Calculated properties

DFT-r2SCAN run on intermetallic ScMnCo (Imma, No. 74) finished: theoretical band gap = 0.00 eV
r²SCAN+U run on RbCrF3 (C2/c) finished: density = 4.23 g/cm³